Simulation summary

Within rev-vdW-DF2, RuCp(CO) adsorbed on Ru(0001) is found to have a sum of net atomic Bader charges over the adsorbate of -0.35 e, an adsorbate-induced work function change, one adsorbate per 1.02 nm² of -0.84 eV and a harmonic ν_max of the adsorbate of 3159 cm⁻¹.

Within rev-vdW-DF2, Ta((CH3)3CN)(NH2) adsorbed on N-terminated ε-TaN(10-11) is found to have a sum of net atomic Bader charges over the adsorbate of -0.38 e, an adsorbate-induced work function change, one adsorbate per 1.12 nm² of -1.00 eV and a harmonic ν_max of the adsorbate of 3427 cm⁻¹.

Within r²SCAN+rVV10, (benzene)(1,3-cyclohexadiene)ruthenium adsorbed on hydroxylated α-Al2O3(0001), with 15.3 bridging OH per nm² (molecular adsorbate, areal density 0.73 nm⁻²) is found to have an adsorbate charge state from Bader charge analysis (net charge, electron gain negative) of 0.00 e and an adsorption-induced vacuum level shift of 0.13 eV.

Ti(HCl)CpN adsorbed on N/Ti-terminated TiN(100) was studied in rev-vdW-DF2 (remark: some starts fell apart, so it may be short-lived), where its sum of net atomic Bader charges over the adsorbate equals -0.14 e, its adsorbate-induced work function change, one adsorbate per 1.07 nm² equals 0.16 eV and its harmonic ν_max of the adsorbate equals 3153 cm⁻¹.

EtOH adsorbed on aminated monoclinic HfO2(001), with 3.8 bridging NH2 and 3.8 bridging OH per nm² (molecular adsorbate, areal density 0.95 nm⁻²) was studied in r²SCAN+rVV10 (remark: the surface is metastable, as it has a lower form), where its adsorbate charge state from Bader charge analysis (net charge, electron gain negative) equals 0.01 e and its adsorption-induced vacuum level shift equals -0.59 eV.

Within rev-vdW-DF2, atomic hydrogen adsorbed on rhodium (211) with hydrogen preadsorbed at 15.0 atoms/nm² (surface cell area 1.07 nm²) is found to have a sum of net atomic Bader charges over the adsorbate of -0.11 e, an adsorption-induced work function shift Δφ of -0.02 eV and a harmonic ν_max of the adsorbate of 1143 cm⁻¹.

Within r²SCAN+rVV10, Ti(NMe2)4 adsorbed on Mo(110), with half a layer of O in threefold hollows (2×1) (molecular adsorbate, areal density 0.89 nm⁻²) (remark: at best metastable, as a reacted form is lower in r2SCAN+rVV10) is found to have an adsorbate charge state from Bader charge analysis (net charge, electron gain negative) of 0.26 e and a ΔWF on adsorption of -1.60 eV.

SiH(NMe2)3 adsorbed on hydroxylated anatase TiO2(001), with 4.7 terminal OH per nm² (coverage 0.78 per nm², intact) was studied in r²SCAN+rVV10 (remark: the real surface's reconstruction is left out; at best metastable, as a reacted form is lower in r2SCAN+rVV10), where its adsorbate charge state from Bader charge analysis (net charge, electron gain negative) equals 0.17 e and its adsorption-induced vacuum level shift equals -1.08 eV.

Within rev-vdW-DF2, adsorbed cyclo-BBB on the (211) surface of iridium (remark: some starts fell apart, so it may be short-lived) is found to have a sum of net atomic Bader charges over the adsorbate of 0.54 e, an adsorbate-induced work function change, one adsorbate per 1.09 nm² of -0.01 eV and a harmonic ν_max of the adsorbate of 696 cm⁻¹.

Within rev-vdW-DF2, Al(CH3)3(ads) on RuAl(100) with Al termination and a precoverage of 14.9 Al/nm² (surface cell area 1.07 nm²) (remark: an adsorbed state may be short-lived; the layer is metastable) is found to have a sum of net atomic Bader charges over the adsorbate of -0.14 e, an adsorption-induced work function shift Δφ of 0.22 eV and a harmonic ν_max of the adsorbate of 3004 cm⁻¹.

Within r²SCAN+rVV10, HNMe2 adsorbed on hydroxylated hexagonal La2O3(0001), with 10.0 OH per nm² (coverage 0.83 per nm², intact) (remark: one of several forms of this termination; the surface is metastable, as it has a lower form; a bond of the surface opens) is found to have an adsorbate charge state from Bader charge analysis (net charge, electron gain negative) of -0.01 e and an adsorption-induced vacuum level shift of 0.04 eV.

Within r²SCAN+rVV10, atomic I adsorbed on α-cristobalite SiO2(101) with 4.9 single silanols per nm² (coverage of 0.61 nm⁻²) is found to have an adsorbate charge state from Bader charge analysis (net charge, electron gain negative) of -0.01 e, an adsorption-induced vacuum level shift of -0.03 eV and an absolute value of the Hirshfeld magnetic moment on the adsorbate of 0.86 μB.